Simulation summary

## Zr₄Si₂CN [P-3m1]
HSE06 hybrid DFT results
electronic density of states near the Fermi level (within about 0.2 eV): 0.303 states/eV per atom
G_H: 103.6 GPa
Hill Young's modulus E_H: 258.9 GPa
C11: 275.9 GPa
C12: 105.3 GPa
C13: 120.7 GPa

## Ni₂CuSn [I4/mmm], biaxially strained by -1% in the (001) plane
HSE06 hybrid DFT results
remark: doubtful: it relaxed to a cell whose proportions differ from the given one's by over 8%
electronic density of states near the Fermi level (within about 0.2 eV): 0.421 states/eV per atom
mean Fermi velocity ⟨v_F⟩: 7.712 10⁵ m/s
elastic strain energy: 0.907 meV/atom
average in-plane stress (σ_xx + σ_yy)/2 (tensile > 0): -1.140 GPa

## LaPt₂AgSi₂ [P-3m1]
AM05 results
electronic density of states near the Fermi level (within about 0.2 eV): 0.554 states/eV per atom

## Pt6AuBi [Fm-3m]
WC results
electronic density of states near the Fermi level (within about 0.2 eV): 0.876 states/eV per atom

## Cs2HgCl [Cmcm]
BEEF-vdW results
remark: doubtful
electronic density of states near the Fermi level (within about 0.2 eV): 0.554 states/eV per atom

## AgTlSe2 [R-3m], -1.2% biaxial strain in the (11-20) plane
mBEEF results
electronic density of states near the Fermi level (within about 0.2 eV): 0.612 states/eV per atom
mean Fermi velocity ⟨v_F⟩: 4.950 10⁵ m/s
elastic strain energy: 1.682 meV/atom
average in-plane stress (σ_xx + σ_yy)/2 (tensile > 0): -0.958 GPa

## Ir₃Zn [Pmmm]
DFT (PBEsol) results
electronic density of states near the Fermi level (within about 0.2 eV): 0.837 states/eV per atom
mean Fermi velocity ⟨v_F⟩: 3.778 10⁵ m/s
G_H: 129.4 GPa
Hill Young's modulus E_H: 339.6 GPa
isotropically averaged Drude plasma energy: 5.681 eV
direction-averaged ρλ: 7.640 10⁻¹⁶ Ω m²

## ZnLaAg2 [R-3m], on the lattice of MgLaAg2
WC results
electronic density of states near the Fermi level (within about 0.2 eV): 0.766 states/eV per atom
mean Fermi velocity ⟨v_F⟩: 4.795 10⁵ m/s

## BaPdPbSi₂ [I4mm]
HSE06 hybrid DFT results
electronic density of states near the Fermi level (within about 0.2 eV): 0.311 states/eV per atom

## BaAu2 [P6/mmm]
HSE06 hybrid DFT results
remark: doubtful
electronic density of states near the Fermi level (within about 0.2 eV): 0.304 states/eV per atom
mean Fermi velocity ⟨v_F⟩: 7.187 10⁵ m/s

## Pt₃SeS₃Te₂ [P3m1], (0001) in-plane biaxial strain of +2.4%, no out-of-plane cell relaxation
DFT-LDA results
electronic density of states near the Fermi level (within about 0.2 eV): 0.399 states/eV per atom

## HfFeGa5 [P4/mmm], -3.6% uniaxial strain along [100]
AM05 results
electronic density of states near the Fermi level (within about 0.2 eV): 0.345 states/eV per atom

## TiTa₂Ru [F-43m], at 9 GPa
GW (G₀W₀@PBEsol) results
electronic density of states near the Fermi level (within about 0.2 eV): 0.986 states/eV per atom
mean Fermi velocity ⟨v_F⟩: 4.543 10⁵ m/s

## VPtS₃Te [P3m1]
PBEsol+SOC results
electronic density of states near the Fermi level (within about 0.2 eV): 0.437 states/eV per atom
largest atomic spin magnetic moment: 1.181 Bohr magnetons
maximum magnitude of the site-projected orbital moment: 0.020 Bohr magnetons

## V₂AlC MAX phase [P6₃/mmc], +4.5% strain along [1-100], no Poisson relaxation
SCAN+rVV10 results
electronic density of states near the Fermi level (within about 0.2 eV): 0.579 states/eV per atom
elastic strain energy: 25.18 meV/atom
axial stress under uniaxial loading (tensile positive): 14.31 GPa

## Hf3MoN4 [I4/mmm]
r2SCAN meta-GGA results
electronic density of states near the Fermi level (within about 0.2 eV): 0.495 states/eV per atom

## In₄C₃ [R-3m]
DFT (PBEsol) results
electronic density of states near the Fermi level (within about 0.2 eV): 0.049 states/eV per atom
G_H: 55.91 GPa
Hill Young's modulus E_H: 142.9 GPa
C11: 200.2 GPa
C12: 92.83 GPa
C13: 55.72 GPa

## BaPtS [P6₃/mmc]
DFT-LDA results
electronic density of states near the Fermi level (within about 0.2 eV): 0.156 states/eV per atom

## Al₂BiPTe₄ [P2/m]
DFT-LDA results
electronic density of states near the Fermi level (within about 0.2 eV): 0.434 states/eV per atom

## ordered SrMgZnSi₁.₅Ge₀.₅ [C2]
rev-vdW-DF2 results
electronic density of states near the Fermi level (within about 0.2 eV): 0.255 states/eV per atom

## Ba₂AlSi₃ [Imm2]
DFT (PBEsol) results
electronic density of states near the Fermi level (within about 0.2 eV): 0.450 states/eV per atom
G_H: 33.94 GPa
Hill Young's modulus E_H: 83.13 GPa
isotropically averaged Drude plasma energy: 3.083 eV
direction-averaged ρλ: 25.34 10⁻¹⁶ Ω m²
Poisson's ratio (Hill): 0.225

## Pd₂AuAl₃ [P4/mmm], at the lattice parameters of Pd₂NiAl₃
r²SCAN+rVV10 results
electronic density of states near the Fermi level (within about 0.2 eV): 0.224 states/eV per atom

## NbPt₆Sn [P4/mmm]
rMS-RPBEl results
electronic density of states near the Fermi level (within about 0.2 eV): 0.628 states/eV per atom

## Hf₂InC MAX phase, at 4 GPa
r2SCAN meta-GGA results
electronic density of states near the Fermi level (within about 0.2 eV): 0.229 states/eV per atom